At the r²SCAN level, Pb2Zn2BiSbF2 (space group P4mm) shows an atomic volume of 22.3 A^3/atom.
According to PET-MAD-S 1.6 (machine-learned potential), In2Ga3AlP6 (space group P-4m2) has an atomic volume of 22.0 A^3/atom.
According to WC, Rb2AuLiSe2 (space group C2/m) has an atomic volume of 34.4 A^3/atom.
According to PET-OMat-S (machine-learned potential), Ac2SeSBr2 (space group P-4m2) (+1% biaxial strain in the (001) plane) has an atomic volume of 34.0 A^3/atom.